Computed values

r2SCAN with HSE06 band edges run on MoNi4/CdS (10-10) interface (remark: this method failed its lab check) finished: n-SBH = 0.31 eV, p-SBH = 1.86 eV